{"compound": "Ag2MgSiTe4", "space_group": "I-42m", "method": "Boltzmann equation in r2SCAN+rVV10", "relative coherence contribution to the lattice thermal conductivity at 300 K (dispersion-corrected r2SCAN) [%]": 9.98, "max-to-min anisotropy ratio of the phonon thermal conductivity at 300 K from r²SCAN BTE calculations": 1.50, "κ_lat along the lowest-conductivity axis (T = 300 K, BTE, r²SCAN) [W/mK]": 0.72, "mean phonon Γ/ω (r2SCAN+vdW, 300 K) [%]": 4.3, "BTE-calculated mean phonon thermal conductivity κph at 300 K using the r²SCAN functional [W/mK]": 0.97}
{"compound": "Cu2HgSiTe3Se", "space_group": "Cm", "method": "Boltzmann equation in r2SCAN+rVV10", "relative coherence contribution to the lattice thermal conductivity at 300 K (dispersion-corrected r2SCAN) [%]": 4.93, "max-to-min anisotropy ratio of the phonon thermal conductivity at 300 K from r²SCAN BTE calculations": 1.23, "κ_lat along the lowest-conductivity axis (T = 300 K, BTE, r²SCAN) [W/mK]": 1.49, "mean phonon Γ/ω (r2SCAN+vdW, 300 K) [%]": 3.1, "BTE-calculated mean phonon thermal conductivity κph at 300 K using the r²SCAN functional [W/mK]": 1.71}
{"compound": "cadmium telluride", "method": "Boltzmann equation in r2SCAN+rVV10", "relative coherence contribution to the lattice thermal conductivity at 300 K (dispersion-corrected r2SCAN) [%]": 1.63, "max-to-min anisotropy ratio of the phonon thermal conductivity at 300 K from r²SCAN BTE calculations": 1.00, "κ_lat along the lowest-conductivity axis (T = 300 K, BTE, r²SCAN) [W/mK]": 5.52, "mean phonon Γ/ω (r2SCAN+vdW, 300 K) [%]": 2.7, "BTE-calculated mean phonon thermal conductivity κph at 300 K using the r²SCAN functional [W/mK]": 5.52, "observed": "thermal conductivity 5.9 W/(m K) (300 K)"}
{"compound": "ordered BeTe0.75S0.25", "space_group": "P-4m2", "method": "Boltzmann equation in r2SCAN+rVV10", "relative coherence contribution to the lattice thermal conductivity at 300 K (dispersion-corrected r2SCAN) [%]": 0.24, "max-to-min anisotropy ratio of the phonon thermal conductivity at 300 K from r²SCAN BTE calculations": 1.59, "κ_lat along the lowest-conductivity axis (T = 300 K, BTE, r²SCAN) [W/mK]": 22.21, "mean phonon Γ/ω (r2SCAN+vdW, 300 K) [%]": 0.7, "BTE-calculated mean phonon thermal conductivity κph at 300 K using the r²SCAN functional [W/mK]": 30.97}
{"compound": "CuBe2GaTe4", "space_group": "I-42m", "method": "Boltzmann equation in r2SCAN+rVV10", "relative coherence contribution to the lattice thermal conductivity at 300 K (dispersion-corrected r2SCAN) [%]": 0.32, "max-to-min anisotropy ratio of the phonon thermal conductivity at 300 K from r²SCAN BTE calculations": 1.19, "κ_lat along the lowest-conductivity axis (T = 300 K, BTE, r²SCAN) [W/mK]": 18.94, "mean phonon Γ/ω (r2SCAN+vdW, 300 K) [%]": 0.6, "BTE-calculated mean phonon thermal conductivity κph at 300 K using the r²SCAN functional [W/mK]": 21.37}
{"compound": "In2Te2S", "space_group": "Imm2", "method": "Boltzmann equation in r2SCAN+rVV10", "relative coherence contribution to the lattice thermal conductivity at 300 K (dispersion-corrected r2SCAN) [%]": 1.51, "max-to-min anisotropy ratio of the phonon thermal conductivity at 300 K from r²SCAN BTE calculations": 2.57, "κ_lat along the lowest-conductivity axis (T = 300 K, BTE, r²SCAN) [W/mK]": 1.72, "mean phonon Γ/ω (r2SCAN+vdW, 300 K) [%]": 2.0, "BTE-calculated mean phonon thermal conductivity κph at 300 K using the r²SCAN functional [W/mK]": 2.93}
{"compound": "Ag2Ga2TeSe3", "space_group": "C2", "method": "Boltzmann equation in r2SCAN+rVV10", "relative coherence contribution to the lattice thermal conductivity at 300 K (dispersion-corrected r2SCAN) [%]": 18.86, "max-to-min anisotropy ratio of the phonon thermal conductivity at 300 K from r²SCAN BTE calculations": 1.17, "κ_lat along the lowest-conductivity axis (T = 300 K, BTE, r²SCAN) [W/mK]": 0.61, "mean phonon Γ/ω (r2SCAN+vdW, 300 K) [%]": 5.4, "BTE-calculated mean phonon thermal conductivity κph at 300 K using the r²SCAN functional [W/mK]": 0.64}
{"compound": "LaZn3As3", "space_group": "Pnma", "method": "Boltzmann equation in r2SCAN+rVV10", "relative coherence contribution to the lattice thermal conductivity at 300 K (dispersion-corrected r2SCAN) [%]": 11.68, "max-to-min anisotropy ratio of the phonon thermal conductivity at 300 K from r²SCAN BTE calculations": 2.26, "κ_lat along the lowest-conductivity axis (T = 300 K, BTE, r²SCAN) [W/mK]": 1.41, "mean phonon Γ/ω (r2SCAN+vdW, 300 K) [%]": 2.5, "BTE-calculated mean phonon thermal conductivity κph at 300 K using the r²SCAN functional [W/mK]": 2.11}
{"compound": "tetragonal bismuth oxychloride", "method": "Boltzmann equation in r2SCAN+rVV10", "relative coherence contribution to the lattice thermal conductivity at 300 K (dispersion-corrected r2SCAN) [%]": 3.51, "lattice thermal conductivity anisotropy κ_max/κ_min at 300 K (dispersion-corrected r2SCAN)": 3.76, "lattice thermal conductivity along the least conductive direction at 300 K (dispersion-corrected r2SCAN) [W/mK]": 1.41, "mean phonon Γ/ω (r2SCAN+vdW, 300 K) [%]": 2.96, "r2SCAN orientation-averaged lattice thermal conductivity κ_lat at T = 300 K (dispersion included for layered and chain crystals) [W/mK]": 4.00}